First-principles data

- Mg2MnAu9 (space group P4/mmm), neutral Mg-on-Au antisite (site 1 of 4), 24-atom cell: HSE06 hybrid DFT (remark: doubtful) near-Fermi-level density of states (DOS, window half-width ≈ 0.4 eV) 0.233 states/eV per atom
- AlB10Ta4 (space group P6/mmm): HSE06 hybrid DFT near-Fermi-level density of states (DOS, window half-width ≈ 0.4 eV) 0.211 states/eV per atom
- CN2NbW2 (space group Amm2): DFT (PBEsol) near-Fermi-level density of states (DOS, window half-width ≈ 0.4 eV) 0.295 states/eV per atom
- CuErSi (space group P6_3/mmc), point defect Lu_{Er}, on 1 of 8 sublattice sites: r2SCAN meta-GGA (remark: doubtful) near-Fermi-level density of states (DOS, window half-width ≈ 0.4 eV) 1.235 states/eV per atom
- AlCrPt2 (space group P4/mmm), neutral point defect Cr_{Al}, simulation box of 32 atoms: DFT (PBEsol) (remark: doubtful) near-Fermi-level density of states (DOS, window half-width ≈ 0.4 eV) 0.588 states/eV per atom, spin polarisation in the vicinity of the Fermi level 36.03 %, total spin magnetic moment of the cell 25.76 μB, highest spin magnetic moment among all atomic sites 3.133 μB
- AgRhF5 (space group C2/c), neutral F vacancy (site 1 of 3), 28-atom cell: r2SCAN meta-GGA near-Fermi-level density of states (DOS, window half-width ≈ 0.4 eV) 0.442 states/eV per atom, spin polarisation in the vicinity of the Fermi level -63.73 %, total spin magnetic moment of the cell 5 μB, highest spin magnetic moment among all atomic sites 0.765 μB
- Cu5Rh4 (space group I4/mmm), point defect Ni_{Cu} (next to 4 Cu and 8 Rh), on 1 of 15 sublattice sites: HISS near-Fermi-level density of states (DOS, window half-width ≈ 0.4 eV) 0.586 states/eV per atom
- BiCu3Sn2 (space group P6_3/mmc), point defect Ge_{Sn}, on 1 of 12 sublattice sites: r2SCAN meta-GGA near-Fermi-level density of states (DOS, window half-width ≈ 0.4 eV) 0.384 states/eV per atom